Calculated properties

W substituting for Al at the Σ7 (321)[-111] symmetric tilt grain boundary in CsCl-type RuAl, substituting on the most compressed Al site, one solute atom per 1.00 nm² by r2SCAN (remark: not checked against measurements) => E_seg vs. substitutional solute in bulk RuAl (E_seg < 0: segregation favored) 0.43 eV